According to transition-state theory on r2SCAN+rVV10, the reaction Ge-Ge + CH3OH → Ge-OCH3 + H-Ge of one molecule with one Ge-Ge bond in non-crystalline GeSe (selected typical bond: 2.72 Å, target Ge coordination: 2 Se and 1 Ge, leaving Ge coordination: 2 Se and 2 Ge, angles to the bond at the leaving atom: 114°, 115°, 127°) (remark: not checked against measurements; a learned potential made the glass; includes a lasting rearrangement of the glass; no tunnelling or back reaction) has a log10(r/s⁻¹) for the per-bond rate r at 400 °C and an equilibrium gas pressure of 1 bar of -10.5 and a log10(r/s⁻¹) for the per-bond rate r at 900 °C and an equilibrium gas pressure of 1 bar of -4.5.